Computed values

With r²SCAN+rVV10, we obtain for BuSH adsorbed on bare Si(100), with buckled dimers (p(2×2)) (molecular adsorbate, areal density 0.85 nm⁻²) (remark: this method missed its lab check) an adsorption energy (negative if bound) of -1.54 eV. With ωB97M-V//r²SCAN+rVV10, we obtain for WCl₆/α-cristobalite SiO₂(101), single-silanol density 4.9 nm⁻² (molecular adsorbate, areal density 0.61 nm⁻²) (remark: the same calculation in r2SCAN+rVV10 missed its lab check) an adsorption energy (negative if bound) of -0.53 eV.